Calculated properties

We ran r2SCAN+rVV10 on C16H18Cu4I4N6 (P-1) and found that its conduction-band density-of-states effective mass is 7.2 m_0, its effective conduction band density of states (300 K) is 4.9e+20 cm^-3, its energy distance from the lowest conduction band to the next is 0.20 eV, its hole effective mass mp* is 35 m_0, its hole DOS effective mass is 20 m_0 and its 300 K effective density of valence-band states NV is 2.2e+21 cm^-3.
We ran r²SCAN on Cs4CdU3O12 (Im-3m) and found that its conduction-band density-of-states effective mass is 28 m_0, its effective conduction band density of states (300 K) is 3.7e+21 cm^-3, its energy distance from the lowest conduction band to the next is 0.00 eV, its hole effective mass mp* is 2.8 m_0, its hole DOS effective mass is 9.1 m_0 and its 300 K effective density of valence-band states NV is 6.9e+20 cm^-3.
When CaZn2(O2)(PO4)2 (Pbcn) is calculated with r²SCAN, the conduction-band density-of-states effective mass is 31 m_0, the effective conduction band density of states (300 K) is 4.2e+21 cm^-3, the splitting between the lowest CB and the next like-spin CB is 0.00 eV, the hole effective mass mp* is 10 m_0, the hole DOS effective mass is 15 m_0 and the 300 K effective density of valence-band states NV is 1.5e+21 cm^-3.
We ran r²SCAN on Ba2PuO3N (Immm) and found that its conduction-band density-of-states effective mass is 7.0 m_0, its effective conduction band density of states (300 K) is 4.6e+20 cm^-3, its splitting between the lowest CB and the next like-spin CB is 0.35 eV, its hole effective mass mp* is 34 m_0, its hole DOS effective mass is 16 m_0 and its 300 K effective density of valence-band states NV is 1.7e+21 cm^-3.
When ZnFeSnO4 (P4122) is calculated with r2SCAN+U, the conduction-band density-of-states effective mass is 0.27 m_0, the effective conduction band density of states (300 K) is 3.6e+18 cm^-3, the splitting between the lowest CB and the next like-spin CB is 2.40 eV, the hole DOS effective mass is 24 m_0, the 300 K effective density of valence-band states NV is 3e+21 cm^-3 and the ΔE to next VB (same spin) is 0.00 eV.
We ran r²SCAN on BaFeAsF (P4/nmm) and found that its conduction-band density-of-states effective mass is 1.1 m_0, its effective conduction band density of states (300 K) is 3.1e+19 cm^-3, its splitting between the lowest CB and the next like-spin CB is 0.15 eV, its hole effective mass mp* is 1.1 m_0, its hole DOS effective mass is 2.3 m_0 and its 300 K effective density of valence-band states NV is 8.7e+19 cm^-3.
When Li2MgZnAs2 (P-4m2) is calculated with r²SCAN, the conduction-band density-of-states effective mass is 0.48 m_0, the effective conduction band density of states (300 K) is 8.2e+18 cm^-3, the energy distance from the lowest conduction band to the next is 0.00 eV, the hole effective mass mp* is 0.48 m_0, the hole DOS effective mass is 1.6 m_0 and the 300 K effective density of valence-band states NV is 5.2e+19 cm^-3.
When C16H21N3 (Cc) is calculated with r2SCAN+rVV10, the conduction-band density-of-states effective mass is 4.9 m_0, the effective conduction band density of states (300 K) is 2.7e+20 cm^-3, the energy distance from the lowest conduction band to the next is 0.00 eV, the hole DOS effective mass is 21 m_0, the 300 K effective density of valence-band states NV is 2.3e+21 cm^-3 and the splitting of the top two valence bands is 0.00 eV.
When ZrNb6Cl18 (R-3) is calculated with r2SCAN+rVV10, the conduction-band density-of-states effective mass is 7.2 m_0, the effective conduction band density of states (300 K) is 4.8e+20 cm^-3, the energy distance from the lowest conduction band to the next is 0.00 eV, the hole effective mass mp* is 10 m_0, the hole DOS effective mass is 5.7 m_0 and the 300 K effective density of valence-band states NV is 3.4e+20 cm^-3.
We ran r²SCAN on SrVHO2 (P4/mmm) and found that its conduction-band density-of-states effective mass is 1.2 m_0, its effective conduction band density of states (300 K) is 3.5e+19 cm^-3, its splitting between the lowest CB and the next like-spin CB is 1.46 eV, its hole effective mass mp* is 2.5 m_0, its hole DOS effective mass is 14 m_0 and its 300 K effective density of valence-band states NV is 1.3e+21 cm^-3.
When Na2FeTcF8 (Cmmm) is calculated with r2SCAN+U, the conduction-band density-of-states effective mass is 18 m_0, the effective conduction band density of states (300 K) is 1.9e+21 cm^-3, the splitting between the lowest CB and the next like-spin CB is 0.16 eV, the energy separation to the opposite-spin conduction band minimum is 1.33 eV, the hole DOS effective mass is 21 m_0 and the 300 K effective density of valence-band states NV is 2.4e+21 cm^-3.
We ran r2SCAN+U on Ca6Co3RhO12 (P-1) and found that its conduction-band density-of-states effective mass is 4.2 m_0, its effective conduction band density of states (300 K) is 2.1e+20 cm^-3, its splitting between the lowest CB and the next like-spin CB is 0.03 eV, its energy separation to the opposite-spin conduction band minimum is 2.67 eV, its hole effective mass mp* is 5.0 m_0 and its hole DOS effective mass is 3.1 m_0.
When Cs2RbAg3P2 (R-3m) is calculated with r2SCAN+rVV10, the conduction-band density-of-states effective mass is 0.60 m_0, the effective conduction band density of states (300 K) is 1.2e+19 cm^-3, the energy distance from the lowest conduction band to the next is 0.16 eV, the hole effective mass mp* is 1.6 m_0, the hole DOS effective mass is 4.6 m_0 and the 300 K effective density of valence-band states NV is 2.5e+20 cm^-3.
We ran r²SCAN on Na3PuO4(OH)2 (Fdd2) and found that its conduction-band density-of-states effective mass is 15 m_0, its effective conduction band density of states (300 K) is 1.5e+21 cm^-3, its splitting between the lowest CB and the next like-spin CB is 0.00 eV, its energy separation to the opposite-spin conduction band minimum is 0.09 eV, its hole effective mass mp* is 24 m_0 and its hole DOS effective mass is 19 m_0.
When Li4ZnTeO6 (C2) is calculated with r²SCAN, the conduction-band density-of-states effective mass is 0.58 m_0, the effective conduction band density of states (300 K) is 1.1e+19 cm^-3, the energy distance from the lowest conduction band to the next is 3.34 eV, the hole effective mass mp* is 2.9 m_0, the hole DOS effective mass is 5.9 m_0 and the 300 K effective density of valence-band states NV is 3.6e+20 cm^-3.
We ran r2SCAN+rVV10 on Sr3BiN (Pm-3m) and found that its conduction-band density-of-states effective mass is 0.48 m_0, its effective conduction band density of states (300 K) is 8.5e+18 cm^-3, its energy distance from the lowest conduction band to the next is 0.00 eV, its hole effective mass mp* is 0.40 m_0, its hole DOS effective mass is 0.72 m_0 and its 300 K effective density of valence-band states NV is 1.5e+19 cm^-3.
When RbLiTiCl6 (P312) is calculated with r2SCAN+rVV10, the conduction-band density-of-states effective mass is 13 m_0, the effective conduction band density of states (300 K) is 1.2e+21 cm^-3, the energy distance from the lowest conduction band to the next is 0.00 eV, the hole effective mass mp* is 11 m_0, the hole DOS effective mass is 17 m_0 and the 300 K effective density of valence-band states NV is 1.7e+21 cm^-3.
When double perovskite CaFeTi2O6 is calculated with r2SCAN+U, the conduction-band density-of-states effective mass is 0.64 m_0, the effective conduction band density of states (300 K) is 1.3e+19 cm^-3, the splitting between the lowest CB and the next like-spin CB is 0.04 eV, the energy separation to the opposite-spin conduction band minimum is 0.07 eV, the hole effective mass mp* is 12 m_0 and the hole DOS effective mass is 5.1 m_0.
We ran r²SCAN on KTlBaF6 (P-31c) and found that its conduction-band density-of-states effective mass is 0.92 m_0, its effective conduction band density of states (300 K) is 2.2e+19 cm^-3, its energy distance from the lowest conduction band to the next is 0.44 eV, its hole effective mass mp* is 4.8 m_0, its hole DOS effective mass is 12 m_0 and its 300 K effective density of valence-band states NV is 1e+21 cm^-3.
When GdMnTeO6 (C2/c) is calculated with r2SCAN+U, the conduction-band density-of-states effective mass is 2.3 m_0, the effective conduction band density of states (300 K) is 8.7e+19 cm^-3, the splitting between the lowest CB and the next like-spin CB is 0.01 eV, the energy separation to the opposite-spin conduction band minimum is 1.10 eV, the hole effective mass mp* is 2.7 m_0 and the hole DOS effective mass is 1.9 m_0.
We ran r²SCAN on Cs3VO2(SO4)2 (P2/c) and found that its conduction-band density-of-states effective mass is 18 m_0, its effective conduction band density of states (300 K) is 1.9e+21 cm^-3, its energy distance from the lowest conduction band to the next is 0.00 eV, its hole DOS effective mass is 27 m_0, its 300 K effective density of valence-band states NV is 3.5e+21 cm^-3 and its splitting of the top two valence bands is 0.00 eV.
When Sr4SbAsBr2 (P2/m) is calculated with r2SCAN+rVV10, the conduction-band density-of-states effective mass is 0.59 m_0, the effective conduction band density of states (300 K) is 1.2e+19 cm^-3, the energy distance from the lowest conduction band to the next is 0.01 eV, the hole effective mass mp* is 1.0 m_0, the hole DOS effective mass is 1.8 m_0 and the 300 K effective density of valence-band states NV is 6.3e+19 cm^-3.
When KLiCa2Cl6 (R3) is calculated with r2SCAN+rVV10, the conduction-band density-of-states effective mass is 0.47 m_0, the effective conduction band density of states (300 K) is 8.1e+18 cm^-3, the energy distance from the lowest conduction band to the next is 0.46 eV, the hole effective mass mp* is 7.3 m_0, the hole DOS effective mass is 14 m_0 and the 300 K effective density of valence-band states NV is 1.3e+21 cm^-3.
We ran r²SCAN on BaSr3Si2 (Pmc21) and found that its conduction-band density-of-states effective mass is 0.28 m_0, its effective conduction band density of states (300 K) is 3.7e+18 cm^-3, its energy distance from the lowest conduction band to the next is 0.67 eV, its hole effective mass mp* is 0.33 m_0, its hole DOS effective mass is 0.62 m_0 and its 300 K effective density of valence-band states NV is 1.2e+19 cm^-3.
We ran r²SCAN on antifluorite Sr2Si and found that its conduction-band density-of-states effective mass is 1.4 m_0, its effective conduction band density of states (300 K) is 4.1e+19 cm^-3, its energy distance from the lowest conduction band to the next is 1.30 eV, its hole effective mass mp* is 1.7 m_0, its hole DOS effective mass is 5.6 m_0 and its 300 K effective density of valence-band states NV is 3.3e+20 cm^-3.
When Y2VO5 (P212121) is calculated with r2SCAN+U, the conduction-band density-of-states effective mass is 6.4 m_0, the effective conduction band density of states (300 K) is 4e+20 cm^-3, the splitting between the lowest CB and the next like-spin CB is 0.00 eV, the energy separation to the opposite-spin conduction band minimum is 0.73 eV, the hole effective mass mp* is 8.0 m_0 and the hole DOS effective mass is 7.5 m_0.
We ran r2SCAN+rVV10 on SrIn2SnBr6 (R3) and found that its conduction-band density-of-states effective mass is 1.3 m_0, its effective conduction band density of states (300 K) is 3.5e+19 cm^-3, its energy distance from the lowest conduction band to the next is 0.57 eV, its hole effective mass mp* is 1.5 m_0, its hole DOS effective mass is 1.5 m_0 and its 300 K effective density of valence-band states NV is 4.6e+19 cm^-3.
When Sr3Sm2UN6 (C2/m) is calculated with r²SCAN, the conduction-band density-of-states effective mass is 4.9 m_0, the effective conduction band density of states (300 K) is 2.7e+20 cm^-3, the energy distance from the lowest conduction band to the next is 0.04 eV, the hole effective mass mp* is 3.7 m_0, the hole DOS effective mass is 10 m_0 and the 300 K effective density of valence-band states NV is 8.1e+20 cm^-3.
When Na3Sc2IrO6 (C2/m) is calculated with r²SCAN, the conduction-band density-of-states effective mass is 7.7 m_0, the effective conduction band density of states (300 K) is 5.4e+20 cm^-3, the energy distance from the lowest conduction band to the next is 0.02 eV, the hole effective mass mp* is 4.4 m_0, the hole DOS effective mass is 6.3 m_0 and the 300 K effective density of valence-band states NV is 4e+20 cm^-3.
We ran r2SCAN+rVV10 on Rb3KIn2Br6 (C2/m) and found that its conduction-band density-of-states effective mass is 0.61 m_0, its effective conduction band density of states (300 K) is 1.2e+19 cm^-3, its energy distance from the lowest conduction band to the next is 0.35 eV, its hole effective mass mp* is 7.2 m_0, its hole DOS effective mass is 14 m_0 and its 300 K effective density of valence-band states NV is 1.3e+21 cm^-3.
We ran r²SCAN on elpasolite-type Cs2AgInF6 and found that its conduction-band density-of-states effective mass is 0.45 m_0, its effective conduction band density of states (300 K) is 7.6e+18 cm^-3, its energy distance from the lowest conduction band to the next is 3.52 eV, its hole effective mass mp* is 2.6 m_0, its hole DOS effective mass is 12 m_0 and its 300 K effective density of valence-band states NV is 1e+21 cm^-3.
When Sr3Cu2Fe2O5Se2 (I4/mmm) is calculated with r²SCAN, the conduction-band density-of-states effective mass is 27 m_0, the effective conduction band density of states (300 K) is 3.5e+21 cm^-3, the splitting between the lowest CB and the next like-spin CB is 0.00 eV, the hole effective mass mp* is 1.0 m_0, the hole DOS effective mass is 3.5 m_0 and the 300 K effective density of valence-band states NV is 1.7e+20 cm^-3.